MgS [P6₃mc] by DFT-PBEsol → cell parameter a 4.001 Å, length of lattice vector c 26.01 Å, theoretical density 2.076 g/cm³, mean nearest-neighbor separation 2.445 Å, minimum first-shell coordination distance d_min of Mg 2.442 Å, distance from Mg to its farthest first-shell neighbor 2.450 Å [measured: MgS (cubic, Fm-3m): density = 2.68 g/cm³ (298 K)]